Compound, Symmetry, Theory, Result
CuAlH4, Cmmm, PBE+D3(BJ), density 3.300 g/cm³; mean distance to the nearest neighbour 1.770 Å; lattice constant a 5.895 Å; lattice constant b 6.080 Å; lattice constant c 2.655 Å; mean distance from the H site to its first shell of neighbours 1.773 Å
NbSi₃C₄, P3m1, DFT (r2SCAN), density 4.118 g/cm³; mean distance to the nearest neighbour 1.917 Å; lattice constant a 3.147 Å; lattice constant c 10.59 Å; mean distance from the Nb site to its 4 nearest neighbours 2.074 Å